Simulation summary

When TlSrAlF6 [Imma] is calculated with DFT-r2SCAN, the energy spacing of the two uppermost valence bands is 0.10 eV. When Ca2YSbO6 [Pc] is calculated with DFT-r2SCAN, the energy spacing of the two uppermost valence bands is 0.00 eV. When monoclinic AgIn₂Po₃I [Cm, No. 8] is calculated with r2SCAN+rVV10, the energy spacing of the two uppermost valence bands is 0.14 eV. We ran r2SCAN+rVV10 on tetragonal K₂HgTiS₄ [I-4, No. 82] and found that its energy spacing of the two uppermost valence bands is 0.31 eV. We ran DFT-r2SCAN on rhombohedral strontium metasilicate [R-3c, No. 167] and found that its energy spacing of the two uppermost valence bands is 0.00 eV. We ran DFT-r2SCAN on Sr3V2S8 [R-3m] and found that its energy spacing of the two uppermost valence bands is 0.18 eV. We ran r2SCAN+rVV10 on triclinic K₃Nd(C₂O₄)₃·3H₂O [P-1, No. 2] and found that its energy spacing of the two uppermost valence bands is 0.00 eV. We ran r2SCAN+rVV10 on cubic RaAt₂ [Fm-3m, No. 225] and found that its energy spacing of the two uppermost valence bands is 0.23 eV. When hexagonal ScGaO₃ [P6₃cm, No. 185] is calculated with DFT-r2SCAN, the energy spacing of the two uppermost valence bands is 0.00 eV. When BiGaO3 [Cm] is calculated with DFT-r2SCAN, the energy spacing of the two uppermost valence bands is 1.16 eV. When Li6Hf2O7 [C2/c] is calculated with DFT-r2SCAN, the energy spacing of the two uppermost valence bands is 0.01 eV. We ran r2SCAN+rVV10 on orthorhombic RbCuCdSe₂ [Cmme, No. 67] and found that its energy spacing of the two uppermost valence bands is 0.16 eV. When Cs5I4Cl [Immm] is calculated with r2SCAN+rVV10, the energy spacing of the two uppermost valence bands is 0.00 eV. We ran DFT-r2SCAN on tetragonal Ag₃BiO₃ [I4₁, No. 80] and found that its energy spacing of the two uppermost valence bands is 0.00 eV. We ran DFT-r2SCAN on AgScGeS3 [Cmcm] and found that its energy spacing of the two uppermost valence bands is 0.24 eV. We ran DFT-r2SCAN on tetragonal Ag₃CuS₂ [I4₁/a, No. 88] and found that its energy spacing of the two uppermost valence bands is 0.00 eV.